Te6 Ti2 V1 (C2/m)
functional: r²SCAN+rVV10
bulk modulus: 34 GPa

Eu1 Na1 O4 P1 (Cmcm)
functional: r²SCAN
magnetisation: 0.83 T

Mg4NiIr (P4/mmm)
functional: r²SCAN
electrons per atom (filled shells, Ni 3d): 9.1
band centre from the Fermi level (filled shells, Ni 3d): -1.74 eV
electrons per atom (filled shells, Ir 5d): 8.7
band centre from the Fermi level (filled shells, Ir 5d): -2.22 eV

Au4 P2 Sr3 (C2/m)
functional: r²SCAN
remark: metallic, and in good metals electrons carry most of the heat
bulk over shear modulus: 1.99
longitudinal sound speed: 3.63 km/s
transverse sound speed: 1.99 km/s
mean sound speed: 2.22 km/s
Debye temperature: 229 K
minimum lattice thermal conductivity: 0.51 W/(m K)

K2 P3 Rb2 (Cmcm)
functional: r²SCAN+rVV10
mean Bader charge (Rb): 0.72 e
mean Bader charge (K): 0.75 e
mean Bader charge (P): -0.98 e

Al1 Cr2 Na3 S6 (C2/m)
functional: r²SCAN shifted to the HSE06 gap
refractive index at 589 nm (perpendicular to the ab plane): 2.44
refractive index at 589 nm (along a): 2.75
refractive index at 589 nm (along b): 2.75

Ac1 Cs1 S1 Se1 (R3m)
functional: HSE
computed least direct gap: 3.64 eV
computed band gap with spin-orbit coupling: 3.37 eV
computed least direct gap with spin-orbit coupling: 3.55 eV

NaBaYCl6 (P-31c)
functional: r²SCAN+rVV10
energy above hull: 49 meV/atom
cohesive energy: 4.38 eV/atom
density: 2.80 g/cm³

Mn1 S6 Tl2 Zr2 (C2/m)
functional: r²SCAN+rVV10 shifted to the HSE06 gap
computed onset above band gap: 0.25 eV
onset of direct absorption at 10 per μm: 2.31 eV
direct absorption at 589 nm: 5.3 per μm
efficiency of an ideal solar cell 0.5 μm thick by direct absorption: 20.4 %

Ba3Au2Sn2 (C2/m)
functional: r²SCAN
volume: 34.9 Å³ per atom

Ga4 La1 Y2 (Immm)
functional: r²SCAN
volume: 23.9 Å³ per atom

ordered Mg<sub>0.5</sub>Zn<sub>0.5</sub>Pt (P4/mmm)
functional: r²SCAN
plasma frequency: 7.21 eV
rms Fermi velocity: 11.5 ×10⁵ m/s
resistivity times mean free path: 11.6 ×10⁻¹⁶ Ω m²
lowest plasma frequency: 6.87 eV
highest plasma frequency: 7.86 eV
resistivity times mean free path along best axis: 9.77 ×10⁻¹⁶ Ω m²

Ba1 O6 Te1 V1 (P-31c)
functional: r²SCAN
hole mass (in the ab plane): 4.5 m_e

Rb2YPaTe4 (P2/m)
functional: r²SCAN+rVV10
volume: 37.1 Å³ per atom

Nb1 Pt1 Rh1 Zn1 (I-4m2)
functional: r²SCAN
formation energy: -0.64 eV per atom

Mn1 Sc1 Se3 (R-3)
functional: r²SCAN
magnetic moment: 0.80 μB per atom